r2SCAN predicts that TiSi2 (P6222) (C40 structure, in shear on (0001) along [-12-10], other stresses relaxed) (remark: past the first instability in r2SCAN) has a stiffness of the softest long-wavelength acoustic mode at a shear strain of 27% of -7.9 GPa.
PBEsol predicts that nickel (Fm3̄m) (under (111)[1̄1̄2] shear, all other stress components relaxed) has a stiffness of the softest long-wavelength acoustic mode at a shear strain of 14% of 9.0 GPa.
r2SCAN predicts that zirconium mononitride (Fm3̄m) (under [110] uniaxial compressive stress) (remark: past the first instability in r2SCAN) has a stiffness of the softest long-wavelength acoustic mode at 22% compressive strain of -16.0 GPa and a stiffness of the softest long-wavelength acoustic mode at 30% compressive strain of -95.4 GPa.
r2SCAN gives titanium monoaluminide (P4/mmm) (L10 phase, relaxed tension in the [100] direction) (remark: run without spin, though a magnetic state lies lower at the highest stress; past the first instability in r2SCAN) a smallest Christoffel matrix eigenvalue ρv² over all directions at 15% tensile strain of 10.8 GPa.
r2SCAN gives cobalt monoaluminide (Pm3̄m) (uniaxial strain εzz, z ⊥ (100), εxx = εyy = εxy = 0) (remark: run without spin, though a magnetic state lies lower at the highest stress) a smallest Christoffel matrix eigenvalue ρv² over all directions at 18% tensile strain of 32.1 GPa and a smallest Christoffel matrix eigenvalue ρv² over all directions at 27% tensile strain of 18.5 GPa.
r2SCAN gives scandium trialuminide (Pm3̄m) (AuCu₃-type structure, shear strain on (110) in [001], with all other stresses allowed to relax) (remark: past the first instability in r2SCAN) a stiffness of the softest long-wavelength acoustic mode at a shear strain of 24.5% of 9.1 GPa, a stiffness of the softest long-wavelength acoustic mode at a shear strain of 28% of 6.0 GPa and a stiffness of the softest long-wavelength acoustic mode at a shear strain of 31.5% of 2.8 GPa.
r2SCAN predicts that RuSi (Pm-3m) (under a constant hydrostatic pressure of 8 GPa, in tension along [111], other stresses relaxed, stress and strain counted from the hydrostatic state) (remark: past the first instability in r2SCAN) has a smallest Christoffel matrix eigenvalue ρv² over all directions at 10% tensile strain of 71.2 GPa and a smallest Christoffel matrix eigenvalue ρv² over all directions at 17.5% tensile strain of 29.8 GPa.
r2SCAN gives tungsten monocarbide (P6̄m2) (structure type WC, shear plane (101̄1), shear direction [1̄21̄0], other σij = 0) a stiffness of the softest long-wavelength acoustic mode at a shear strain of 17.5% of 62.8 GPa.
r2SCAN predicts that TaAl3 (I4/mmm) (D022 structure, in biaxial tension in (100), equal strains in the plane, free along its normal) has a minimum acoustic tensor eigenvalue ρv² under 6% biaxial strain of 50.2 GPa and a minimum acoustic tensor eigenvalue ρv² under 8% biaxial strain of 30.8 GPa.
r2SCAN predicts that gallium(III) phosphide (P6₃mc) (wurtzite-type, stretched along [0001] with transverse and shear stresses relaxed to zero) has a smallest Christoffel matrix eigenvalue ρv² over all directions at 12.5% tensile strain of 29.1 GPa.
r2SCAN predicts that Mo2C (Pbcn) (ζ-Fe2N-type structure, axes a < c < b, in shear on (010) along [001], other stresses relaxed) has a stiffness of the softest long-wavelength acoustic mode at a shear strain of 14% of 49.8 GPa and a stiffness of the softest long-wavelength acoustic mode at a shear strain of 17.5% of 32.6 GPa.
r2SCAN predicts that platinum dialuminide (Fm3̄m) (cubic fluorite phase, [221] tensile loading, zero lateral and shear stresses) has a smallest Christoffel matrix eigenvalue ρv² over all directions at 10% tensile strain of 3.9 GPa.
r2SCAN gives SnO2 (P42/mnm) (rutile-type structure, in shear on (010) along [001], other stresses relaxed) a stiffness of the softest long-wavelength acoustic mode at a shear strain of 38.5% of 15.6 GPa.
r2SCAN predicts that boron monoarsenide (F4̄3m) (under [110] uniaxial compressive stress) has a stiffness of the softest long-wavelength acoustic mode at 18% compressive strain of 5.6 GPa.
r2SCAN predicts that beryllium selenide (F4̄3m) (under [100] uniaxial tensile stress) has a smallest Christoffel matrix eigenvalue ρv² over all directions at 27.5% tensile strain of 7.1 GPa.
r2SCAN predicts that lithium fluoride (Fm3̄m) (under [111] uniaxial tensile stress) has a smallest Christoffel matrix eigenvalue ρv² over all directions at 15% tensile strain of 3.7 GPa.
r2SCAN gives niobium metal (Im3̄m) (under (112)[111̄] shear, all other stress components relaxed) (remark: the structure may change to another form before the highest stress; past the first instability in r2SCAN) a stiffness of the softest long-wavelength acoustic mode at a shear strain of 31.5% of -3.1 GPa and a stiffness of the softest long-wavelength acoustic mode at a shear strain of 38.5% of -27.9 GPa.
r2SCAN gives ruthenium metal (P6₃/mmc) (under (0001)[21̄1̄0] shear, all other stress components relaxed) (remark: past the first instability in r2SCAN) a stiffness of the softest long-wavelength acoustic mode at a shear strain of 10.5% of 88.6 GPa and a stiffness of the softest long-wavelength acoustic mode at a shear strain of 14% of 31.3 GPa.